Calculated properties

When the etch step (*Si)SiH2F + HCl(g) → *SiH + SiH2ClF(g) (HCl breaking the last Si-Si back bond) on Si(111) with one H on each top Si atom (1.15 nm^2 surface supercell) is calculated with transition-state theory on ωB97M-V//r²SCAN+rVV10 (remark: r2SCAN+rVV10 missed its lab check on barriers), the log10 of the reaction rate per free site (s⁻¹) from the gas at 1 Torr and 25 °C is -18.3, the log10 of the reaction rate per free site (s⁻¹) from the gas at 1 Torr and 250 °C is -9.5, the log10 of the reaction rate per free site (s⁻¹) from the gas at 1 Torr and 600 °C is -4.7, the log10 k_ads→TS (s⁻¹) at 25 °C, adsorbed state as reactant is -12.2 and the log10 k_ads→TS (s⁻¹) at 250 °C, adsorbed state as reactant is -2.1.
We ran transition-state theory on HSE06-D3(BJ)//r²SCAN+rVV10 on the reaction O-H* + HfCl4 → O-HfCl3* + HCl (first ligand exchange) on α-quartz SiO2(0001) with 9.7 geminal silanols per nm² (periodic surface cell, 1.44 nm²) (remark: r2SCAN+rVV10 missed its lab check on barriers; a higher saddle may lie on the way; the products lie above the transition state) and found that its log10 of the reaction rate per free site in s⁻¹ from the gas at 1 Torr and 300 °C is 4.1, its log10 of the reaction rate per free site in s⁻¹ from the gas at 1 Torr and 400 °C is 3.5, its log10 k_ads→TS (k in s⁻¹) at 100 °C is 4.0, its log10 k_ads→TS (k in s⁻¹) at 200 °C is 5.8, its log10 k_ads→TS (k in s⁻¹) at 300 °C is 6.9 and its log10 k_ads→TS (k in s⁻¹) at 400 °C is 7.7.